| Compound | System | Theory | Remark | Lattice constant a [Å] | Change in the potential step ΔV = V(vacuum above) − V(vacuum below) [mV] | out-of-plane 2D switchable polarisation (magnitude of ΔPz/2) [pC/m] | Peak interlayer shear stress (out of AbBcBbA BaAcAaB stacking) [MPa] |
|---|---|---|---|---|---|---|---|
| bilayer of MoSiGeN4 (N-Ge-N-Mo-N-Si-N from the bottom) on MoSi2N4 sliding from AbBcBbA BaAcAaB to AbBcBbA CbBaBbC stacking | stacking notation starts at the bottom, capitals mark anions, common in-plane lattice imposed on the layers | optB86b-vdW | not checked against measurements | 2.927 | -86.3 | 0.382 | 1021 |